formula & symmetry & system & theory & remark & result \\
\hline
gallium zinc oxide (amorphous, 5 Ga per 1 Zn) & - & O atom (bonded to 2 Ga and 1 Zn at 1.88 to 2.00 Å), pristine, quenched model 8 & r2SCAN & such values missed their lab check; a learned potential made the glass & ¹⁷O quadrupolar coupling constant C_Q 5.39 MHz; asymmetry η$_Q$ of the quadrupole coupling tensor 0.33 \\
gaseous AlF2Cl & - & name: chlorodifluoroaluminium & binary-encounter-Bethe (BEB) theory on Hartree-Fock orbitals with an ωB97M-V threshold & this method missed its lab check & total electron-impact ionization cross section at the peak 6.76 Å² \\
Mg at the Ru(0001)/N-terminated WC-type TaN(0001) coincidence interface & - & 1 solute per 1.01 nm², 16:13 surface unit cell match, twist angle 13.9°, TaN strain 2.2% and 2.2% & r2SCAN & this method missed its lab check; an idealized interface, with no sites tried inside the TaN; the fracture surfaces are metastable & ΔW$_{sep}$ per solute atom (Rice-Wang), solute on the TaN fracture surface, negative for embrittlement -0.79 eV; solute effect on work of separation, ΔW$_{sep}$ per unit area, solute on the TaN cleavage surface -0.12 J/m² \\
abstraction reaction (EtCp)Ir(CO)2 + NH$_2$ -> Ir(cyclo[C(CHCH$_3$)CHCHCHCH])(CO)$_2$ + NH$_3$ (gas phase) & - & - & r2SCAN-D4//ωB97X-D3(BJ) & the same calculation in ωB97M-V missed its lab check on activation energies & activation enthalpy at 298 K relative to the separated reactants on the doublet surface -6.0 kJ mol⁻¹ \\
missing O atom at the (010) 180° domain wall of ferroelectric orthorhombic Hf$_{0.5}$Zr$_{0.5}$O$_2$ (space group Pca2₁) & - & wall: tetragonal pattern retained and polar layers in register, cation order: alternating planes along c, charge: 0, defect position: (0.25, 0.75, 0.25) in nonpolar parent cell, site: O (CN 3), wall area per defect: 53 Å², wall motion: O stays in its cation tetrahedron & LDA on r2SCAN+rVV10 geometries & not checked against measurements; may be far too low, as this method favours a form midway through the step & E$_a$ for the wall step through the defect, easier direction 0.031 eV; activation energy of the single wall step that crosses the defect, taken in the harder direction 0.037 eV; pristine-wall migration barrier for the same area of wall 0.080 eV \\
diffusion of F along the Ir(111)–α-quartz SiO$_2$(0001) coincidence boundary, SiO$_2$ being O-terminated & - & near-coincidence 13:4 cell, rotated through 13.9°, SiO$_2$ layer under -0.4% and -0.4% in-plane strain & r2SCAN & this method missed its lab check; an idealized interface; metastable, as the host can rebuild around the defect; some host atoms leave their sites in the lowest form; the defect probably lies lower away from the interface & activation enthalpy of diffusion in the [$\bar{1}$01] direction, including any defect formation enthalpy 1.29 eV; activation enthalpy of diffusion in the [1$\bar{2}$1] direction, including any defect formation enthalpy 1.29 eV; activation energy difference relative to bulk diffusion, along the easiest direction -1.65 eV; E$_a$,gb(min) − E$_a$,bulk + ΔE$_{seg}$ -5.65 eV \\
TiSi2 & Fddd & Be migration by the vacancy mechanism, on Si's site, paired with a vacancy of Si, axes a < b < c & r2SCAN & not checked against measurements & E$_b$(solute–vacancy), with E$_b$ > 0 for attraction 0.05 eV \\
interstitial H in amorphous In-Ga-Zn-O with an In:Ga:Zn atomic ratio of 2:1:2 & - & 161-atom cell, configuration 1 & r2SCAN + transition-state theory & a learned potential made the glass; the activation energy is too high, to judge by measurements & base-10 logarithm of the diffusivity prefactor D$_0$ in cm²/s in the +1 charge state, 100–400 °C -0.4 \\
gallium zinc oxide (amorphous, 1 Ga per 1 Zn) & - & O atom (bonded to 1 Ga and 3 Zn; 2.77 Å from the defect) at interstitial H (charge +1; as a hydroxyl; nearest metals Zn at 2.3 Å, Ga at 2.3 Å, Zn at 2.4 Å, Ga at 2.6 Å and Ga at 2.6 Å) & LAK on r2SCAN geometries & such values missed their lab check; a learned potential made the glass & ¹⁷O quadrupolar coupling constant C_Q -3.24 MHz \\
polar orthorhombic (Pca21) HfO2 with Ba on 6.25% of the cation sites and compensating vacancies on 3.12% of the O sites & - & (111) film at 0% biaxial strain, one quasi-random Hf30Ba2O62 cell, single domain, axis 1 the long one and 3 along the polarization as counted from fluorite & r2SCAN & not checked against measurements & C$_{11}$ 338 GPa; C$_{22}$ 337 GPa; C$_{33}$ 352 GPa; C$_{23}$ 110 GPa; C$_{13}$ 96 GPa; C$_{12}$ 119 GPa \\
free-standing (01$\bar{1}$1) film of 6 cation layers cut from hexagonal (P-3m1) La$_2$O$_3$ & - & 8 H$_2$O adsorbed per side per 55 Å², (2×1) surface unit cell, indices of the 3.9 × 3.9 × 6.1 Å bulk cell & r2SCAN+rVV10 & the same calculation in HSE06 missed its lab check; some molecules are loosely bound and turn easily; sensitive to the arrangement of H; the k-mesh can miss a band edge & depth of the bulk valence band maximum below the average of the two surface vacuum levels 5.17 eV \\
a-InGaZnO (In:Ga:Zn = 1:1:2) & - & Ga atom (neighbours O at 1.87, 1.91 and 1.91 Å; nearest metal Zn at 2.89 Å; 3.44 Å from the defect) with the most spin in its sphere at an O vacancy holding one H (charge 0; as H on metal; the missing O was bonded to 2 Ga and 1 Zn; nearest metals Ga at 1.5 Å, Zn at 2.0 Å, In at 3.0 Å, Zn at 3.2 Å and Zn at 3.3 Å) & r2SCAN & a learned potential made the glass; this form is never the stable one in HSE06 & s-orbital spin population in the atom's PAW sphere 0.167 electrons; n$_p$↑ − n$_p$↓ within the atomic PAW sphere 0.117 electrons; net spin of d character in the atom's projector augmented-wave sphere 0.004 electrons \\